compound, symmetry, method, remark, highest Γ-point phonon frequency [1/cm]
LaRhPdP2, P4/nmm, PET-OMAD-S (machine-learned potential), without LO-TO splitting, 339
PdZn₈, I4/mmm, DFT-PBEsol, without LO-TO splitting, 187
TaNb₂Mn₃, P4/mmm, DFT-PBEsol, without LO-TO splitting, 301
Co₅Ni₂, C2/m, EAM (force field), without LO-TO splitting, 298
La3IrPt2, C2/m, PET-MAD-S 1.6 (machine-learned potential), without LO-TO splitting, 147
CrFe5Ni6, C2/m, DFT-PBEsol, doubtful; without LO-TO splitting, 293
Ba3Cu4Sb4, C2/m, PET-MAD-S 1.6 (machine-learned potential), without LO-TO splitting, 191
HgP₂, Pna2₁, SevenNet-l3i5 (machine-learned potential), without LO-TO splitting, 419